Computed values

Task: estimate the MACE-MPA-0 (machine-learned potential) result for Mg3B2Se6 [Pnnm].
Answer: enthalpy of formation -0.7 eV per atom